Copper incorporated on the calcium sublattice (Cu_Ca) in cotunnite-type CaH₂ in Pnma, orthorhombic (1 of 8 replaced) was studied in DFT (r2SCAN), where its ΔE_sub equals 3.39 eV. Indium incorporated on the aluminum sublattice (In_Al) in tetragonal RuAl in P4/mmm, tetragonal (-2.4% (001) epitaxial strain, dopant fraction 1/16) was studied in DFT (PBEsol) (remark: doubtful), where its ΔE_sub equals 2.19 eV. Gallium incorporated on the cadmium sublattice (Ga_Cd) in pseudocubic CdIn₂Se₄ (1 of 4 replaced) was studied in PW91 (remark: doubtful: it includes the strain energy of another functional's geometry), where its ΔE_sub equals 0.58 eV. Within DFT (PBE), sulfur incorporated on the chlorine sublattice (S_Cl) in rhombohedral Mg₂PCl in R3m, rhombohedral (1 of 7 replaced) is found to have a ΔE_sub of 0.14 eV. Within DFT (PBEsol), Ag substituting for Cu (site 2 of 2) in MgCuO2 in P21/m (1 in 8) is found to have a ΔE_sub of 1.01 eV. Fe substituting for Mo in WMoS3Se in P3m1 (1 in 4) was studied in PBE+D3(BJ), where its ΔE_sub equals 2.47 eV. Within SevenNet-l3i5 (machine-learned potential), copper incorporated on the mercury sublattice (Cu_Hg) (site 1 of 3) in monoclinic Cd₃Hg₃STe₅ in Cm, monoclinic (1 of 9 replaced) is found to have a ΔE_sub of 0.16 eV. Within PET-OMat-S (machine-learned potential), antimony incorporated on the sulfur sublattice (Sb_S) (4-fold site) in orthorhombic Ag₅PS₄Cl₂ in Amm2, orthorhombic (1 of 12 replaced) is found to have a ΔE_sub of 1.42 eV. Within BLYP, Mo substituting for Nb in TaNb2C3 in P-3m1 (1 in 8) (remark: doubtful: it includes the strain energy of another functional's geometry) is found to have a ΔE_sub of 1.45 eV. I substituting for Te (next to 6 Ge) in Sc2Ge2Te5 in P-3m1 (1 in 20) was studied in SevenNet-l3i5 (machine-learned potential) (remark: doubtful: it includes the strain energy of another functional's geometry), where its ΔE_sub equals -0.01 eV. Gallium incorporated on the silicon sublattice (Ga_Si) in trigonal SrAl₂Si₂ in P3̄m1, trigonal (1 of 12 replaced) was studied in DFT (PBE), where its ΔE_sub equals 0.42 eV. Within r²SCAN+rVV10, F substituting for O in Cu2O in Pn-3m (1 in 8) (remark: doubtful: it includes the strain energy of another functional's geometry) is found to have a ΔE_sub of 1.41 eV. Silicon incorporated on the aluminum sublattice (Si_Al) in tetragonal TlAlF₄ in I4/mcm, tetragonal (1 of 4 replaced) was studied in DFT (PBE), where its ΔE_sub equals 3.52 eV. I substituting for Se (site 2 of 4) in 4H-NbSe2 in P-6m2 (1 in 24) was studied in PET-OMat-S (machine-learned potential) (remark: doubtful: it includes the strain energy of another functional's geometry), where its ΔE_sub equals 0.12 eV. Nb substituting for Ta in VTaC2 in R-3m (1 in 7) was studied in DFT (r2SCAN) (remark: doubtful: it includes the strain energy of another functional's geometry), where its ΔE_sub equals 0.33 eV. Silver incorporated on the indium sublattice (Ag_In) in L12 Pt₃In in Pm3̄m, cubic (1 of 8 replaced) was studied in optB88-vdW (remark: doubtful: it includes the strain energy of another functional's geometry), where its ΔE_sub equals 1.68 eV. Within MACE-MPA-0 (machine-learned potential), cadmium incorporated on the bismuth sublattice (Cd_Bi) (site 2 of 2) in rhombohedral MgBi₂TiS₆ in R3, rhombohedral (1 of 6 replaced) is found to have a ΔE_sub of 0.15 eV. Within DFT (PBE), Ga substituting for Si in WSiC2 in R3m (1 in 7) (remark: doubtful: it includes the strain energy of another functional's geometry) is found to have a ΔE_sub of 0.98 eV. Sulfur incorporated on the oxygen sublattice (S_O) (site 4 of 6) in trigonal CdZn₅O₆ in P3m1, trigonal (1 of 24 replaced) was studied in DFT (LDA) (remark: doubtful: it includes the strain energy of another functional's geometry), where its ΔE_sub equals 2.09 eV. Hafnium incorporated on the yttrium sublattice (Hf_Y) in orthorhombic YAuGe in Cmc2₁, orthorhombic (1 of 8 replaced) was studied in DFT (PBE), where its ΔE_sub equals 1.79 eV. Boron incorporated on the silicon sublattice (B_Si) (next to 4 Si) in tetragonal ordered Ge₀.₂₅Si₀.₇₅ in P4̄m2, tetragonal (1 of 24 replaced) was studied in DFT (PBEsol) (remark: doubtful), where its ΔE_sub equals 0.53 eV. Within SevenNet-0 (machine-learned potential), phosphorus incorporated on the carbon sublattice (P_C) (5-fold site) in rhombohedral Al₄C₃ (+1.5% (0001) epitaxial strain, dopant fraction 1/12) is found to have a ΔE_sub of -0.14 eV. Within DFT (PBE), arsenic incorporated on the germanium sublattice (As_Ge) in FeSi-type RuGe (1 of 16 replaced) (remark: doubtful: it includes the strain energy of another functional's geometry) is found to have a ΔE_sub of 0.42 eV. Within DFT (r2SCAN), indium incorporated on the germanium sublattice (In_Ge) (site 9 of 9) in monoclinic ordered Ge₀.₇₅Si₀.₂₅ in Cm, monoclinic (1 of 27 replaced) (remark: doubtful) is found to have a ΔE_sub of 0.61 eV. Cesium incorporated on the rubidium sublattice (Cs_Rb) in vacancy-ordered double perovskite Rb₂SnBr₆ (1 of 8 replaced) was studied in PET-MAD-S 1.6 (machine-learned potential), where its ΔE_sub equals -0.22 eV. Yttrium incorporated on the scandium sublattice (Y_Sc) (site 2 of 2) in monoclinic ordered Sc₀.₆Al₀.₄N in C2/m, monoclinic (1 of 9 replaced) was studied in DFT (PBEsol), where its ΔE_sub equals 1.20 eV. Germanium incorporated on the silicon sublattice (Ge_Si) in cubic SrSi₂ in P4₃32, cubic (1 of 16 replaced) was studied in PBE+D3(BJ) (remark: doubtful: it includes the strain energy of another functional's geometry), where its ΔE_sub equals -0.04 eV. C substituting for N (next to 3 Cr and 3 W) in W2MoCrN4 in Cm (1 in 12) was studied in DFT (PBEsol), where its ΔE_sub equals 0.40 eV. Within DFT (PBEsol), copper incorporated on the germanium sublattice (Cu_Ge) in rhombohedral GeSb₂S₂Te₂ in R3m, rhombohedral (1 of 4 replaced) (remark: doubtful: it includes the strain energy of another functional's geometry) is found to have a ΔE_sub of 0.88 eV. Bi substituting for Te in PtSTe in P3m1 (1 in 9) was studied in DFT (PBE), where its ΔE_sub equals -0.02 eV. Within DFT (PBEsol), oxygen incorporated on the nitrogen sublattice (O_N) (next to 1 Ge and 2 Si) in tetragonal ordered Ge₀.₅Si₂.₅N₄ in I4̄, tetragonal (1 of 16 replaced) is found to have a ΔE_sub of -0.25 eV. Tin incorporated on the antimony sublattice (Sn_Sb) in hexagonal La₃Si₃Sb in P6̄m2, hexagonal (1 of 4 replaced) was studied in PET-MAD-S 1.6 (machine-learned potential), where its ΔE_sub equals 0.12 eV.